Computed values

With HSE, we obtain for an O_C-O_C pair in carbon (space group Fd-3m) (charge +1, spin 1/2, about Cs symmetry, nucleus: C with 4 C at 1.54 to 1.55 Å, 2.51 Å from the atom with the most spin, mean of 2 alike) a smallest-magnitude principal component of the carbon-13 HFC tensor of 12.0 MHz, a middle principal component of the carbon-13 HFC tensor (ordered by magnitude) of 12.6 MHz, a largest-magnitude principal value of the ¹³C hyperfine tensor of 16.5 MHz and a core-polarization contribution to the ¹³C isotropic hyperfine coupling constant of -0.90 MHz.
Calculations on Mg on Si's site next to interstitial F in 4H-SiC (space group P63mc) (4H polytype, charge +1, spin 1, on the quasi-cubic site of Si, about Cs symmetry, nucleus: C with 3 Si at 1.83 to 1.85 Å and 1 Mg at 2.03 Å, 3.59 Å from the atom with the most spin) with HSE yield a smallest-magnitude principal component of the carbon-13 HFC tensor of 0.33 MHz, a middle principal component of the carbon-13 HFC tensor (ordered by magnitude) of -0.56 MHz, a largest-magnitude principal value of the ¹³C hyperfine tensor of 30.8 MHz and a core-polarization contribution to the ¹³C isotropic hyperfine coupling constant of -12.3 MHz.